Task: estimate the PBEsol ΔSCF on r2SCAN+rVV10 geometries result for a surface Hf atom (bonded to 6 O, and to O of the adsorbate; 3.0 Å below the adsorbate-free surface's top heavy atom) beside intact adsorbed MeOH on amorphous HfO₂ with 6.7 OH groups/nm² (coverage 0.84 per nm²) (remark: its lab check passed, but had no case like this; one small patch, and a learned potential made the glass; less sure for a transition metal in a compound).
Answer: Hf 4f7/2 BE shift from the substrate signal 0.36 eV

Q: What does r2SCAN ΔSCF on r2SCAN+rVV10 geometries give for a Hf atom (in C8H21HfN2O; bonded to O and 2 N, and to 2 O of the surface) of the adsorbed product of the step O-Hf(NEt2)3* + H2O → O-Hf(NEt2)2(OH)* + HNEt2 (earlier: Hf(NEt2)4 binds at O-H and loses NEt2 as HNEt2) on α-cristobalite SiO2(101) with 4.9 single silanols per nm² (coverage 0.61 per nm²) (remark: not checked against measurements; the product may have lower forms; less sure for a transition metal in a compound)?
A: The core-level Hf 4f7/2 binding-energy shift (relative to Hf bonded to 4 N in gaseous Hf(NEt2)4) is 1.04 eV, the initial-state part of the Hf 4f7/2 shift (relative to Hf bonded to 4 N in gaseous Hf(NEt2)4) is 1.26 eV and the final-state (screening) part of the Hf 4f7/2 shift (relative to Hf bonded to 4 N in gaseous Hf(NEt2)4) is -0.22 eV.